Simulation summary

We ran DFT-r2SCAN on a hydrogen interstitial defect (H(i)) in IrAl (Pm-3m) (lowest-energy site, H coordinated by 2 Ir and 4 Al) (remark: the real crystal is probably full of vacancies, unlike this ideal one) and found that its shortest H-Ir distance is 1.69 Å, its shortest H-Al distance is 2.12 Å and its distance of H from the nearest ideal Ir site is 1.50 Å.
When H at the asymmetric 52.2° grain boundary (3 -4 0)/(2 -11 10) (Σ75) in fcc Ir (lowest arrangement found, 3.61 solute atoms per nm²) is calculated with DFT-r2SCAN, the shortest H-Ir distance is 1.77 Å, the mean Bader charge of the H solute atoms is -0.09 e and the mean Voronoi volume of the H solute atoms is 10.9 Å³.
When H migration by the interstitial mechanism in IrSi (Pnma) (at the highest saddle for diffusion along [010], H next to 2 Ir and 1 Si) is calculated with DFT-r2SCAN, the shortest H-Ir distance is 1.71 Å, the shortest H-Si distance is 1.83 Å, the distance of H from the nearest ideal Ir site is 1.52 Å and the length of H's hop is 2.17 Å.